DFT results

Crystal; Case; Functional; Remark; Isotropic hyperfine coupling constant a_iso for ¹¹⁵In [MHz]; b(¹¹⁵In) (A∥ = a + 2b) [MHz]
bixbyite indium(III) oxide; Ti–Zn complex (TiIn–ZnIn), charge +1, spin 1/2, on the In site with 6 O at a mean 2.19 Å and the In site with 6 O at a mean 2.19 Å, about C1 symmetry, nucleus: In with 6 O at 2.12 to 2.26 Å, 2.26 Å from the atom with the most spin; DFT-HSE06; "a lower, rearranged state exists; the isotropic part lacks core polarization"; -57.1; -2.24